* h-BN in P63/mmc, C on B's site next to Mg on B's site, at the measured lattice, charge +1, spin 1/2, about C1 symmetry, nucleus: Mg with 4 N at 1.94 to 2.14 Å, part of the defect, 1.97 Å from the atom with the most spin: PBEsol on HSE06 geometries quadrupole coupling eQVzz/h of ²⁵Mg -7.45 MHz, net spin on the atom (in its Voronoi cell) 0.006 electrons
* MgO in Fm-3m, Na on Mg's site, charge 0, spin 1/2, about Cs symmetry, nucleus: Mg with 6 O at 2.02 to 2.13 Å, 2.13 Å from the atom with the most spin: DD-PBE0 on HSE06 geometries (remark: HSE06, which gave the structure, may spread the hole too far; its structure isn't quite that of the measured centre) quadrupole coupling eQVzz/h of ²⁵Mg 4.47 MHz, net spin on the atom (in its Voronoi cell) 0.004 electrons